Computed values

Task: estimate the DFT-r2SCAN result for an Ag atom dissolved interstitially in amorphous Si3N4 (charge -1, mean over cells' lowest sites) (remark: a learned potential made the glass; the guest binds to a flaw of the glass in some cells).
Answer: Bader charge of Ag 0.42 e and total magnetisation 0.0 Bohr magnetons

Q: What does DFT-r2SCAN give for the point defect Ag_V in trigonal V2N (P-31m)?
A: The Bader charge on Ag is -0.22 e, the Ag site moment, m(Ag) is 0 Bohr magnetons, the relaxation volume ΔV_rel is 6.1 Å³, the closest Ag-N contact is 2.19 angstrom and the closest Ag-V contact is 2.66 angstrom.

Q: What does DFT-r2SCAN give for the point defect Ag_C in hexagonal MoC (P-6m2)?
A: The Bader charge on Ag is -0.36 e, the Ag site moment, m(Ag) is 0 Bohr magnetons, the relaxation volume ΔV_rel is 15.4 Å³, the closest Ag-Mo contact is 2.40 angstrom and the closest Ag-C contact is 2.80 angstrom.